Computed values

Crystal	Space group	Theory	Lowest optical phonon at the zone centre (negative if imaginary) [cm⁻¹]
Cd3HgS3Te	Pmm2	PBEsol	19.65
ZrCu2Sn2	I4/mmm	HSE06	46.33